GaNi4Sc2Ge3 in #115, Zn_Ga, 1 in 4; DFT-PBEsol; density of states within about 0.4 eV of the Fermi level 0.630 states/eV per atom
Mo3Nb in #225; DFT-PBEsol; bulk modulus 256 GPa